Simulation summary

MgHgSeTe (Pmm2) | DFT (LDA) | formation energy -0.55 eV per atom
HfZrTi2O8 (Pm) | DFT (PBE) (remark: doubtful: it includes the strain energy of another functional's geometry) | formation energy -3.21 eV per atom